Calculated properties

Compound  Case  Functional  Nearest-neighbor N–O distance [Å]  Bond-stretching force constant k between N and its nearest O neighbor [eV/Å²]  2nd shortest N-O interatomic distance around N [Å]  Radial N–O force constant kr (2nd closest neighbouring O atom) [eV/Å²]
m-zirconium dioxide  nitrogen at the oxygen position, three-coordinate oxygen site, defect charge -1  HSE06  2.60  5.1  2.64  5.3